According to r2SCAN, Ag impurity in Ir [Fm-3m] (remark: this method missed its lab check on differences between solutes) has an equilibrium Ea for diffusion via vacancies, from the ground-state site of 4.02 eV.